At the r²SCAN+rVV10 level, a neutral S-site vacancy (VS) (site 2 of 3) in Ta2FeS6 [No. 12] (27 atoms per supercell) shows a N(E) within ~0.4 eV of E_F of 0.255 states/eV per atom, an electron spin polarization in an energy window around E_F of -9.54 %, a net magnetic moment of the simulation cell (spin only) of 7.937 μB and a maximum atom-resolved spin moment of 3.045 μB.
According to DFT-PBEsol, AuRu2Y5 [No. 69] has a N(E) within ~0.4 eV of E_F of 0.797 states/eV per atom.
At the DFT (r2SCAN) level, Zr substituting for Ti in Ti2Co3Si [P63/mmc] (1 in 12) shows a lattice parameter a of 4.805 Å, a lattice constant c of 7.316 Å, an average distance from the dopant site to its 16 nearest neighbors of 2.822 Å and a lattice volume change on a per-atom basis of 1.161 %.
According to DFT-PBEsol, a neutral Ag-site vacancy (VAg) (next to 9 Ag and 5 Ti) in Ag4Ti3 [No. 139] (Ag-rich case, periodic cell with 35 atoms) has a defect formation energy of 1.27 eV.
At the SevenNet-0 (machine-learned potential) level, Se incorporated on the O sublattice (SeO) in antiperovskite AuRb3O [No. 221] (substitution level 1/7) shows a substitutional energy of 0.79 eV.
At the r²SCAN+rVV10 level, Al2Cu2Co [No. 107] shows a N(E) within ~0.4 eV of E_F of 0.439 states/eV per atom, an electron spin polarization in an energy window around E_F of -24.09 % and a maximum atom-resolved spin moment of 0.941 μB.
According to hybrid DFT (HSE06), a (10-10)-oriented surface of Zr3O [No. 167] (4.8 Å thick film) has a N(E) within ~0.2 eV of E_F of 0.618 states/eV per atom.
At the AM05 level, B substituting for C in BaZnCO3F2 [P63/m] (25% B) shows a net magnetic moment of the simulation cell (spin only) of 0.997 μB and a maximum atom-resolved spin moment of 0.269 μB.